First-principles data

Within the RPA on the rivals' mixture (on r2SCAN's orbitals), TaWN [P4/nmm] is found to have a ΔE_RPA relative to the competing phase mixture of 62 meV per atom.